Simulation summary

1. FeCa2O2F2 (space group I4/mmm): PET-OMat-S (machine-learned potential) arithmetic mean of the Voigt and Reuss shear moduli 47.04 GPa, Hill-averaged Young's modulus 119.7 GPa, elastic tensor component C11 174.6 GPa, elastic tensor component C12 83.54 GPa, elastic tensor component C13 35.65 GPa, elastic tensor component C33 145.7 GPa
2. MnAu2Ga intermetallic (space group Fm-3m), on the lattice of MnCu2Ga: HSE06 magnetization M 1.02 μB per atom